## BaCaSi in P4/nmm
HSE06 + SOC results
n$_{i}$ at 300 K: 2.4e+15 cm⁻³
n$_{i}$ at 600 K: 6.3e+17 cm⁻³
n$_{i}$ at 900 K: 5.8e+18 cm⁻³

## orthorhombic CuPdO$_{2}$ in Pmna, at 600 K
DFT-r2SCAN results
frequency below which phonons contribute 50% of κ$_{L}$: 75 cm-1
frequency below which phonons contribute 90% of κ$_{L}$: 176 cm-1